DFT results

Within r2SCAN+rVV10 with HSE06 band edges, a monoclinic HfSe₃(10-1)/cubic FeSi(110) stack is found to have a VBO (HfSe₃ − FeSi) of 0.533 eV and a CBO (HfSe₃ − FeSi) of -0.0964 eV.
1L-ZrSeS/1L-PtSTe was studied in r2SCAN+rVV10 (remark: unreliable, as it has next to no gap), where its interlayer binding energy equals 14.7 meV/Å^2, its d_interlayer equals 3.54 Å and its interface dipole Δ equals 0.266 eV.
Within a dielectric-dependent hybrid + SOC, NaSbO3/KTaO3 on SrTiO3(001) (remark: this method failed a lab check: barrier for electrons) is found to have a CBO (KTaO₃ − NaSbO₃) of 1.05 eV.
Within r2SCAN meta-GGA, orthorhombic Ni₃Y₂B₆ (Cmmm, no. 65) is found to have a formation energy from the elements of -0.61 eV per atom.
Within r2SCAN+rVV10 with HSE06 band edges, hexagonal V₂AlC(0001) on a hexagonal GaS(0001) substrate (remark: this method failed a lab check: a barrier's change between two metals on one substrate) is found to have an n-type SBH of 0.932 eV and a p-type SBH of 1.35 eV.
Within r2SCAN+rVV10, the cubic YZn(111)/orthorhombic Fe₃C(010) interface is found to have a work of separation (WoS) of 3.53 J/m², a shortest nearest-neighbor distance across the interface of 2.43 Å and a contact potential difference Φ(YZn) − Φ(Fe₃C) of -0.727 eV.
Within r2SCAN+rVV10, the cubic Cu(100)/cubic Cu₃VSe₄(100) interface is found to have a shortest nearest-neighbor distance across the interface of 2.47 Å and an interface dipole Δ of -0.154 eV.
the orthorhombic GeSe(100)/orthorhombic MgB₄(100) interface was studied in r2SCAN+rVV10, where its work of separation (WoS) equals 0.688 J/m² and its shortest nearest-neighbor distance across the interface equals 2.35 Å.
the cubic ScPd₃(100)/cubic Au(100) interface, lattice match 2 was studied in r2SCAN+rVV10, where its work of separation (WoS) equals 3.80 J/m², its shortest nearest-neighbor distance across the interface equals 2.83 Å and its contact potential difference Φ(ScPd₃) − Φ(Au) equals -1.10 eV.
a cubic InP(110)/orthorhombic Ba₃P₄(110) stack was studied in r2SCAN+rVV10 with HSE06 band edges, where its VBO (InP − Ba₃P₄) equals -0.717 eV and its CBO (InP − Ba₃P₄) equals -0.405 eV.
an orthorhombic RuP₂(010)/trigonal Mg₄Ta₂O₉(0001) stack was studied in r2SCAN+rVV10 with HSE06 band edges, where its VBO (RuP₂ − Mg₄Ta₂O₉) equals 0.377 eV and its CBO (RuP₂ − Mg₄Ta₂O₉) equals -4.46 eV.
the cubic Pd(100)/orthorhombic Bi₂GeO₅(100) interface, lattice match 2 was studied in r2SCAN+rVV10 (remark: this method failed a lab check: work of separation), where its work of separation (WoS) equals 1.57 J/m².
I4/mmm Ba4As2O(001) on I-42d CdGeAs2(100) was studied in r2SCAN+rVV10, where its work of separation (WoS) equals 1.01 J/m², its shortest nearest-neighbor distance across the interface equals 2.45 Å and its interface dipole Δ equals -1.67 eV.
the orthorhombic Sr₂Nb₂O₇(010)/cubic AlP(100) interface, lattice match 2 was studied in r2SCAN+rVV10, where its work of separation (WoS) equals 1.04 J/m², its shortest nearest-neighbor distance across the interface equals 1.80 Å and its interface dipole Δ equals -1.35 eV.
the cubic Pt(100)/tetragonal SrMoO₄(001) interface was studied in r2SCAN+rVV10, where its shortest nearest-neighbor distance across the interface equals 2.11 Å and its interface dipole Δ equals 1.46 eV.
Pb2TeSe (R-3m) was studied in HSE06 hybrid DFT, where its smallest vertical energy difference, up to 5 eV, between the electron band and the next band near the conduction band edge in HSE06 equals 1.40 eV.